Li3O4Re in I-42m, no. 121, at 10 GPa by HSEsol+SOC → theoretical band gap Eg 1.65 eV